an O vacancy with added H near the interface of amorphous SiO2 on amorphous InGaZnO4 (model 2), 1.8 Å into the amorphous SiO2 from interface 2 | HSE06 (remark: one site in one model; includes a wider rearrangement of the stack; not checked against measurements) | binding energy (positive if bound) relative to a free H atom (charge +1 before and after) 4.06 eV | binding energy (positive if bound) relative to a free H atom (Fermi level at the CBM of amorphous InGaZnO4) 3.30 eV
substitutional tin (Sn_In) with additional hydrogen near the a-HfO$_{2}$/a-In$_{2}$O$_{3}$ heterointerface, within non-crystalline In$_{2}$O$_{3}$, 3.0 Å from interface no. 1 | r2SCAN (remark: one site in one model; not checked against measurements) | binding energy (positive if bound) relative to a free H atom (Fermi level at mid-gap of amorphous In2O3) 4.30 eV | binding energy (positive if bound) relative to a free H atom (Fermi level at the CBM of amorphous In2O3) 3.74 eV